{"formula": "cubic La2O3", "sg": "Ia-3", "case": "Nb_{La}, on the 24d site with 6 O neighbours at a mean 2.45 Å", "xc": "HSE06 hybrid DFT", "d_NN(Nb–O) at q = +2 [Å]": 1.95, "off-center distance of the Nb dopant, charge state +2 [Å]": 0.01, "d_NN(Nb–O) at q = +1 [Å]": 1.99, "off-center distance of the Nb dopant, charge state +1 [Å]": 0.01, "d_NN(Nb–O) at q = 0 [Å]": 1.93, "off-center distance of the Nb dopant, charge state 0 [Å]": 0.77}